With EAM (force field), we obtain for Mo₂PtPd₆ [C2/m, no. 12] a V/N of 15.3 Å³/atom. Calculations on Pd8CuGe2 [Immm] with r2SCAN meta-GGA yield a V/N of 14.8 Å³/atom. With r2SCAN+D3(BJ), we obtain for MoSeTe [P6₃mc, no. 186] a V/N of 22.8 Å³/atom. With DFT (PBEsol), we obtain for rubidium calcium chloride [I4/mcm, no. 140] a V/N of 29.3 Å³/atom.